Calculated properties

Within RPBE, TiCoNi2(1 0 0) (space group #38) is found to have a RPBE E_ads(N2, molecular) of -0.53 eV.
Within RPBE, Ru5Ir7(3 1 -3) (space group #8) is found to have a RPBE E_ads(N2, molecular) of -0.42 eV.
V4AlC3 MAX phase(10-10) (space group #194) was studied in RPBE, where its RPBE E_ads(N2, molecular) equals -0.35 eV.
Sc2CoGa8(1 1 3) (space group #123) was studied in RPBE, where its RPBE E_ads(N2, molecular) equals -0.53 eV.
Th2Al3Si4(1 0 1) (space group #64) was studied in RPBE, where its RPBE E_ads(N2, molecular) equals -0.43 eV.
Within RPBE, the (100) surface of bcc Fe (space group Im-3m) is found to have a RPBE E_ads(N2, molecular) of -0.18 eV.
La4Ir2Te(0001) (space group #166) was studied in RPBE, where its RPBE E_ads(N2, molecular) equals -0.08 eV.
The (001) surface of Ca2InN (space group Cmcm) was studied in RPBE, where its RPBE E_ads(N2, molecular) equals -0.12 eV.